## V2SiGe (space group P21)
DFT (LDA) results
remark: doubtful: it includes the strain energy of another functional's geometry
energy of mixing from VGe and VSi in the P213 structure: 8.454 meV/atom